DFT results

As impurity at the Σ7 (21-30)[0001] symmetric tilt grain boundary in hexagonal close-packed Ru (solute concentration at the boundary of 1 atom/0.61 nm²) was studied in DFT (r2SCAN) (remark: only its sign was checked against measurements; the host has moments that may be an artifact), where its Rice-Wang change in the work of separation per solute atom (negative if embrittling) (solute at its most stable site on either fracture surface) equals -1.77 eV and its change in the work of separation per area (solute at its most stable site on either fracture surface) equals -0.46 J/m². Within DFT (PBEsol), Sb at the bcc Mo Σ19 (116)[1-10] symmetric tilt boundary (solute concentration at the boundary of 1 atom/0.61 nm²) (remark: only its sign in r2SCAN was checked against measurements) is found to have a Rice-Wang change in the work of separation per solute atom (negative if embrittling) (solute at its most stable site on either fracture surface) of -2.09 eV.